Computed values

Within DFT-HSE06, a near-interfacial C_i defect in the SiO2-on-4H-SiC(11-20) structure (6.3 Å into 4H-SiC from interface 2, bonded to 1 C + 2 Si at charge +2 and to 1 C + 3 Si at charge -2) (remark: one site in one model; shallow levels aren't counted) is found to have an equilibrium charge state for E_F = E_VBM of 4H-SiC of 2 e and a thermodynamically stable charge state with the Fermi level at the 4H-SiC CBM of -2 e.